Calculated properties

## TaSiTe (#129), neutral Si-on-Te antisite, supercell size: 24 atoms
DFT-LDA results
density of states within about 0.4 eV of the Fermi level: 0.448 states/eV per atom

## Cs₂NaScH₆ (#225)
hybrid DFT (HSE06) results
lattice constant a: 9.018 Å

## PdAu5Cu4 (Cmmm)
DFT (PBEsol) results
density of states within about 0.4 eV of the Fermi level: 0.280 states/eV per atom
shear modulus (Hill average): 45.31 GPa
Young's modulus (Hill average): 125.1 GPa
highest zone-centre vibration of the computed cell: 216.6 cm⁻¹
energy of mixing from Au3Cu2 and Pd3Cu2 in the I4/mmm structure: -27.59 meV/atom
Poisson's ratio (Hill average): 0.381

## V7Ge (Pm-3), As substituting for Ge, 1 in 4
DFT (r2SCAN) results
substitution energy: -0.52 eV

## Mn₂FeCoN₄ (#82), Zn at the Mn position (site 1 of 2), 1-in-8 replacement
DFT (r2SCAN) results
lattice constant a: 4.241 Å
lattice constant c: 8.440 Å
mean distance from the doped site to its 4 nearest neighbours: 1.962 Å
change in volume per atom: 1.203 %

## SrAuO₂ (#12), neutral O vacancy (5-fold site), 24-atom simulation cell, with respect to the elemental phases
r2SCAN+rVV10 results
remark: doubtful: it includes the strain energy of another functional's geometry
formation energy: 2.68 eV

## FePt₂Au (#123)
DFT (PBEsol) results
elastic constant C12: 142.3 GPa
elastic constant C13: 189.3 GPa
elastic constant C33: 279.7 GPa
elastic constant C44: 72.48 GPa
largest spin moment on one atom: 2.931 μB
Poisson's ratio (Hill average): 0.367

## Cs₄Sn₃PbBr₁₂ (#87)
DFT (r2SCAN) results
mean electron effective mass: 0.18 m_e

## MnRh2Pd6 (C2/m)
DFT (PBEsol) results
remark: not the ground state
formation energy: -0.02 eV/atom

## Fe₂CoGa (#123), neutral N at an interstitial site, supercell size: 32 atoms
DFT (PBEsol) results
density of states within about 0.4 eV of the Fermi level: 0.886 states/eV per atom
spin polarisation near the Fermi level: -51.92 %
net spin moment of the cell: 43.36 μB
largest spin moment on one atom: 2.416 μB

## Sr₂AuBi, (110)-oriented slab, ~8 Å thick, outermost Bi replaced by Sb
DFT (PBEsol) results
remark: doubtful
work function: 3.09 eV

## Ta3Nb13 (Amm2)
DFT (r2SCAN) results
lattice constant a: 6.606 Å
lattice constant b: 9.342 Å
lattice constant c: 9.348 Å

## Mg₃Rh₃Bi (#166), neutral Bi-on-Mg antisite, supercell size: 28 atoms
hybrid DFT (HSE06) results
density of states within about 0.4 eV of the Fermi level: 0.407 states/eV per atom

## rhombohedral barium bismuth oxide
GW (G0W0 from HSE06) results
theoretical widest gap near the Fermi level: 1.034 eV
theoretical gap between filled and empty levels: 1.034 eV

## Pd2CuAl3 (P4/mmm)
DFT (PBEsol) results
elastic constant C33: 189.0 GPa
elastic constant C44: 90.76 GPa
Poisson's ratio (Hill average): 0.342
longitudinal speed of sound in a polycrystal: 5.659 km/s
transverse speed of sound in a polycrystal: 2.775 km/s
elastic Debye temperature: 387.1 K

## ZrMn2B2 (I4/mmm)
DFT-LDA results
net magnetic moment: 0.41 μB/atom

## HfZrTi2Te6 (Pm)
DFT (PBEsol) results
density of states within about 0.4 eV of the Fermi level: 0.684 states/eV per atom
energy of mixing from ZrTiTe3 and HfTiTe3 in the P21/m structure: 0.026 meV/atom

## Ga₅P₃As₂ (#8), (010) surface plane, thickness t = 5.9 Å
DFT (PBEsol) results
electron affinity: 5.00 eV

## Hf₂CoAu (#11), (010) surface plane, thickness t = 6.2 Å
DFT (PBEsol) results
surface energy: 2.16 J/m2

## AlBNP (#156), (112̄0) surface plane, thickness t = 6.3 Å
PET-OMat-S+D3(BJ) (machine-learned potential) results
surface energy: 1.66 J/m2

## lunar caustic (#18), (001) surface plane, thickness t = 20.4 Å
DFT (PBEsol) results
surface energy: 0.22 J/m2

## Cu3AsS4 (I-42m), Mn substituting for Cu (site 1 of 2), 1 in 12
hybrid DFT (HSE06) results
net spin moment of the cell: 4.221 μB
largest spin moment on one atom: 4.323 μB

## RhCo₄ (#139)
DFT (r2SCAN) results
transverse speed of sound in a polycrystal: 3.216 km/s
elastic Debye temperature: 472.0 K

## YCuMnGe₂ (#119)
hybrid DFT (HSE06) results
density of states within about 0.4 eV of the Fermi level: 0.287 states/eV per atom
spin polarisation near the Fermi level: -36.07 %
largest spin moment on one atom: 3.997 μB

## RbKAu₂S₂ (#38), P at the S position (6-fold site), 1-in-8 replacement
DFT (r2SCAN) results
substitution energy: 1.61 eV

## Zr3VTe8 (R-3m), sheet, 1 layer
rVV10 results
density of states within about 0.2 eV of the Fermi level: 0.508 states/eV per atom
spin polarisation near the Fermi level: 61.51 %
largest spin moment on one atom: 1.677 μB

## In4GaPSb4 (Cm), (010) surface, 4.5 Å film
DFT (PBEsol) results
theoretical band gap: 1.13 eV

## GaSc₂Al₂N₅ (#12)
DFT-LDA results
remark: doubtful: it includes the strain energy of another functional's geometry
formation energy: -1.79 eV/atom

## CaYAgAl (#216)
hybrid DFT (HSE06) results
remark: doubtful: it includes the strain energy of another functional's geometry
formation energy: -0.32 eV/atom

## LaYSb (P4/nmm)
SevenNet-l3i5 (machine-learned potential) results
bulk modulus: 59 GPa

## WAl₅ (#182), Na at the W position, 1-in-8 replacement
PET-OMat-S (machine-learned potential) results
substitution energy: 3.12 eV

## Li₂BeGeSe₄ (#82)
DFT (r2SCAN) results
shear modulus (Hill average): 21.05 GPa
Young's modulus (Hill average): 54.19 GPa
elastic constant C11: 65.27 GPa
elastic constant C12: 23.88 GPa
elastic constant C13: 36.98 GPa
elastic constant C33: 55.81 GPa